Calculated properties

formula  space group  system  method  remark  result
amorphous indium gallium zinc oxide with an atomic ratio of In:Ga:Zn = 5:1:3  -  Zn atom (bonded to 3 O and 1 H; to 4 O without the defect; 1.84 Å from the defect) at an O vacancy with one H 3.0 Å away (charge -1; as H on metal; the missing O was bonded to 1 Ga and 2 Zn; the metals nearest to the vacant site are Ga at 1.6 Å, Zn at 1.7 Å, Zn at 2.0 Å, Zn at 3.0 Å and Zn at 3.2 Å)  LAK on r2SCAN geometries  such values missed their lab check; a learned potential made the glass; it may ionize in a larger cell; metals trap two of the electrons, and in HSE06 such forms are almost never as stable as charge +1  ⁶⁷Zn NMR quadrupolar coupling parameter C_Q 33.0 MHz
monoclinic HfO2(010) between Mo(110) electrodes with 5.6 more O per nm²  -  Mo atom (bonded to 1 O at 2.15 Å and 10 Mo at 2.56 to 3.19 Å; 2.2 Å from the defect's centre; in the electrode's outer plane) at an O vacancy (1.7 Å into the monoclinic HfO2(010) from the electrode's outer plane) in a stack  PBEsol ΔSCF on r2SCAN geometries  atoms' shifts narrowly missed their lab check; one small model of the interface  Mo 3d5/2 XPS peak position in binding energy (EF = 0, calibrated to one measured peak) 227.97 eV; shift in the molybdenum 3d binding energy from its average in the interior of the electrode in the structure without the defect -0.21 eV; Mo 3d core-level shift in the initial-state approximation, relative to the average for atoms inside the electrode in the absence of the defect -0.09 eV; Mo 3d BE shift due to core-hole screening, relative to the mean line inside the electrode with the defect absent -0.12 eV
shorted PbTiO3 FeCAP (P4mm phase, (001) orientation) with SrO-terminated SrRuO3(001) on both sides  -  17 cation planes thick, ending in TiO2, cubic perovskite SrRuO3 strained to fit the film, abrupt single-domain model, with Nb in place of all the outermost cations at its top interface, polarized away from the top interface, at the interface that the polarization points toward  r2SCAN+rVV10  not checked against measurements  vertical distance between the outermost film cations and the electrode's surface plane 1.94 angstrom; rumpling of the electrode's first atomic plane 0.28 angstrom; Bader charge per unit area of the electrode half nearer the interface -0.39 e/nm²; mean Bader charge on the outermost oxygen atoms of the film -1.29 e; signed distance from the film's outermost cation plane to its outermost oxygen atom (outward positive) -0.20 angstrom
gaseous RuO(HCOO)F3  -  -  PW6B95-D3(BJ)//ωB97X-D3(BJ)  -  ΔE(singlet → triplet) 30.6 kJ mol⁻¹
reaction Rh(hfac)(CO)2* → Rh(CF3C(O)CC(CF3)O)(CO)2* + H* on Rh(100)  -  hfac: hexafluoroacetylacetonate  RPBE//rev-vdW-DF2  -  energy barrier for the surface reaction from the adsorbed initial state 1.21 eV; apparent activation energy relative to the gas-phase reactant -0.15 eV
bare Cu(111)  -  Al atom (in C2H6Al; bonded to 2 C, and to 3 Cu of the surface) of the adsorbed product of the step AlMe3 → AlMe2* + Me*, coverage 1.14 per nm²  r2SCAN ΔSCF on r2SCAN+rVV10 geometries  not checked against measurements; the product may have lower forms  core-level Al 2p3/2 binding-energy shift (relative to Al bonded to 3 C in gaseous AlMe3, after adding the adsorbate-free surface's work function) -2.15 eV; initial-state part of the Al 2p3/2 shift (relative to Al bonded to 3 C in gaseous AlMe3, after adding the adsorbate-free surface's work function) 1.08 eV; final-state (screening) part of the Al 2p3/2 shift (relative to Al bonded to 3 C in gaseous AlMe3, after adding the adsorbate-free surface's work function) -3.23 eV
N2H4(ads) → NH2NH(ads) + H(ads) on chd-precovered (1.9 nm⁻²) Ru(0001)  -  1.59 nm² cell, chd: 1,3-cyclohexadiene  rev-vdW-DF2  not checked against measurements  reaction energy relative to isolated adsorbed species, without coadsorbate interactions -0.85 eV
Au2Ca  Imma  -  r2SCAN meta-GGA  not checked against measurements  squared Drude plasma frequency (ħω_p)² along a 35.4 eV²; squared Drude plasma frequency (ħω_p)² along b 21.2 eV²; square of the intraband plasma energy along the c axis 29.1 eV²
oxygen adatom on Si-terminated NiSi2(111) bearing 15.6 preadsorbed Si atoms per square nanometre  -  surface cell area 1.15 nm²  optB88-vdW//rev-vdW-DF2  the same calculation in rev-vdW-DF2 missed its lab check on clean surfaces  reaction energy of formation from gaseous H2O and gaseous H2 -0.86 eV; change in adsorbate binding energy from the clean surface (positive = weakened, negative = strengthened) -0.63 eV
a single Ta adatom on monolayer WSe2  -  -  rev-vdW-DF2  the same calculation in r2SCAN+rVV10 missed its lab check on metal adatoms; a closer site of lower spin may have been missed; the adatom is metastable, as it's lower once it enters or rearranges the surface  adatom adsorption energy, E_ads = E(slab+atom) − E(slab) − E(atom) -1.834 eV
Ti(OH)2Cl2 + H2O → Ti(OH)3Cl + HCl (gas-phase protonolysis)  -  -  PW6B95-D3(BJ)//ωB97X-D3(BJ)  the same calculation in ωB97M-V missed its lab check on transition metals' reaction enthalpies  enthalpy change of the reaction at 298 K 22.2 kJ mol⁻¹
further O atom added to Mo(321) with an existing O coverage of 13.2 atoms nm⁻²  -  surface cell area 1.67 nm²  rev-vdW-DF2  this method missed its lab check on clean surfaces; the layer rearranges into a lower form than its reference  reaction energy of formation from gaseous H2O and gaseous H2 -1.89 eV
amorphous gallium zinc oxide with an atomic Ga:Zn ratio of 1:1  -  O atom (bonded to 2 Ga and 1 Zn; 2.94 Å from the defect) at an O vacancy (charge 0; the missing O was bonded to 1 Ga and 3 Zn; nearest metals Zn at 1.6 Å, Ga at 1.6 Å, Zn at 1.8 Å, Ga at 3.0 Å and Zn at 3.0 Å)  HSE06 on r2SCAN geometries  such values missed their lab check; a learned potential made the glass  NQCC C_Q for ¹⁷O 5.82 MHz
free-standing (011) slab of polar orthorhombic (Pca21) ZrO2 with 8 cation layers  -  top and bottom surfaces each with 1 NH replacing oxygen per 38 Å² cell, polar direction c  r2SCAN+rVV10  not checked against measurements; it may have no barrier to the lower form; only metastable  average bond length in cation layer 7 from the positive polar surface 2.154 angstrom; average bond length in cation layer 8 from the positive polar surface 2.100 angstrom
amorphous indium gallium zinc oxide with an atomic ratio of In:Ga:Zn = 1:4:1  -  Ga atom (neighbours O at 1.93, 1.99, 2.03 and 2.05 Å; H at 1.82 Å; nearest metal Ga at 2.97 Å; 1.67 Å from the defect) at an O vacancy holding one H (charge 0; as H on metal; the missing O was bonded to 2 Ga; nearest metals Ga at 1.7 Å, Ga at 2.1 Å, Ga at 2.7 Å, Zn at 2.8 Å and Zn at 3.1 Å)  r2SCAN meta-GGA  not checked against measurements; a learned potential made the glass; it may ionize in a larger cell; this method's Ga and In couplings were 30 to 70% too small in two measured radicals; the isotropic part lacks core polarization; this form is never the stable one in HSE06  isotropic hyperfine parameter for ⁶⁹Ga 827 MHz; gallium-69 principal hyperfine value of least magnitude 791 MHz; ⁶⁹Ga hyperfine principal value (intermediate in magnitude) 798 MHz; ⁶⁹Ga HFC tensor principal value of greatest magnitude 894 MHz
initially bare Au(100), after adsorbing 23.8 H per nm²  -  removal of one surface atom as AuH2(g), 1.34 nm² cell  r2SCAN+rVV10  not checked against measurements; a rebuilt layer, which a real surface needn't reach; an upper bound  minimum removal energy over the sites sampled, any ligands coming from the surface 2.71 eV
OH on the fluorinated α-Al2O3 (1-102) face with 8.2 on-top F and 8.2 bridging F per square nanometre  -  adsorbed without dissociation, 0.82/nm²  RPBE-D3//r2SCAN+rVV10  not checked against measurements; the gap nearly closes, so it's sensitive to the cell and method; the surface is metastable, as it has a lower form; a bond of the surface opens  ΔE_ads (negative means binding) -1.56 eV
glassy Ga2O3  -  O atom (bonded to 3 Ga; 2.42 Å from the defect) at an O vacancy with one H 2.9 Å away (charge -1; as H on metal; the missing O was bonded to 3 Ga; the metals nearest to the vacant site are Ga at 1.3 Å, Ga at 1.6 Å, Ga at 2.6 Å, Ga at 3.5 Å and Ga at 3.5 Å)  r2SCAN meta-GGA  such values missed their lab check; a learned potential made the glass; metals trap two of the electrons  NQCC C_Q for ¹⁷O 5.97 MHz; electric field gradient asymmetry parameter 0.54
ZrF4(-111) in the β phase  -  reaction Zr* + 4 F* + 2 H2(g) → Zr vacancy + ZrH2F2(g) + 2 HF(g) at a top Zr atom (originally bonded to 6 F), 1.80 nm² surface cell  r2SCAN+rVV10  this method missed its lab check on which materials etch  overall reaction energy per removed atom 7.37 eV
CH3F(ads) on bare monoclinic-phase HfO2(-111)  -  adsorbed without dissociation, 0.76/nm²  rev-vdW-DF2//r2SCAN+rVV10  not checked against measurements  ΔE_ads (negative means binding) -0.64 eV
α-quartz GeO2  -  Bi on the Ge site  r2SCAN meta-GGA  -  Bader charge of the Bi atom in charge state +1 2.53 e; Bader charge of the Bi atom in charge state 0 2.21 e; Bader charge of the Bi atom in charge state -1 2.01 e
C  Fd-3m  substitutional Au atom, charge +1, spin 1, about C3v symmetry, nucleus: C with 4 C at 1.49 to 1.57 Å, 2.6 Å from the atom with the most spin, mean of 6 alike  r2SCAN on HSE06 geometries  -  ∫(ρ↑ − ρ↓) dV over the atom's Voronoi cell 0.008 electrons
ZrSiO4 with an amorphous structure  -  one triplet O2 molecule, static geometry at the minimum-energy site of one simulation cell, centre 2.52 Å from the closest atom of the guest-free glass, closest contact O···O = 2.63 Å  r2SCAN+rVV10  a learned potential made the glass; bonds of the glass change; the search can miss sites where the gas takes an electron or reacts  net AIM charge on the molecule -0.05 e; ratio of the molecule's spin magnetic moment to its gas-phase value 0.98; bond length r of the molecule 1.226 angstrom; maximum displacement magnitude among the glass matrix atoms 0.49 angstrom; E_strain (glass) 0.11 eV
4H-SiC  P6_3mc  vacancy-As pair (V_Si–As_Si), hexagonal and quasi-cubic Si sites, net spin 3 μB at charge 0 and 2 μB at charge -1, metastable configuration at charge -1  r2SCAN meta-GGA  the same atoms are lower as another defect; the spin is unsure; such values missed their lab check  PL FWHM (0 K, electron capture, initial charge 0) 0.32 eV; PL FWHM (0 K, hole capture, initial charge -1) 0.34 eV